Computed values

Calculations on a surface Cu atom (bonded to 9 Cu, and to Ta of the adsorbate; level with the adsorbate-free surface's top heavy atom) beside intact adsorbed TaF5 on adsorbate-free Cu(111) (coverage 1.14 per nm²) with r2SCAN on r2SCAN+rVV10 geometries yield a net Bader charge of the copper atom in the ground state of -0.18 e and a net Bader charge of the core-ionized copper atom, core-hole charge included of 0.29 e.